Simulation summary

pair of bare Cu(111) and, as its reference, amorphous SiO₂ with 4.1 OH/nm², initial uptake of tetrakis(dimethylamido)molybdenum with no inhibitor, 10 Pa precursor partial pressure
functional: transition-state theory on r²SCAN+rVV10 (no better than guessing on published processes)
remark: this method missed its lab check on sticking probabilities; first steps on ideal surfaces, not a film's selectivity; one patch of a glass that a learned potential made; the slab has a lower form; this approach missed its lab check on selectivity; uptake on Cu(111) may be too high; uptake on SiO2 may be too high
log10 of the uptake rate on Cu(111) over that on SiO2 (150 °C): 0.0
log10 of the uptake rate on Cu(111) over that on SiO2 (250 °C): 0.0
log10 of the uptake rate on Cu(111) over that on SiO2 (350 °C): 0.0